{"formula": "CH3O adsorbed on Ru(0001) precovered with 2.9 CH2CHCH2 per nm²", "case": "1.02 nm² cell", "xc": "rev-vdW-DF2", "remark": "this method missed its lab check on clean surfaces", "formation energy relative to CH4(g), H2O(g) and H2(g) [eV]": 0.46, "change in adsorbate binding energy from the clean surface (positive = weakened, negative = strengthened) [eV]": 0.12}
{"formula": "monoclinic ZrO2", "case": "Ca at the Zr position adjacent to Ta at the Zr position (Ca_Zr–Ta_Zr), in the q = -1 charge state", "xc": "r2SCAN", "remark": "such values missed their lab check, which had only other elements", "initial-state Zr 3d core-level binding energy shift relative to the pristine crystal for an atom 2.8 Å from the defect center [eV]": -0.19, "initial-state Zr 3d core-level binding energy shift relative to the pristine crystal for an atom 4.2 Å from the defect center [eV]": -0.36, "initial-state Zr 3d core-level binding energy shift relative to the pristine crystal for an atom 4.9 Å from the defect center [eV]": -0.31}